Calculated properties

Task: estimate the HISS result for the Co-Ni-Cu compound Co2NiCu [P4mm, tetragonal].
Answer: net moment 1.08 μB/atom

Task: estimate the r²SCAN result for the niobium tungsten carbide NbW3C4 [Fmm2, orthorhombic].
Answer: volume 10.7 Å³/atom

Task: estimate the r²SCAN result for wurtzstannite Cu2S4SnZn.
Answer: calculated smallest direct gap 0.421 eV

Task: estimate the HSE06 result for the V-Ag compound VAg3 [P6_3/mmc, hexagonal].
Answer: largest spin moment on one atom 2.903 μB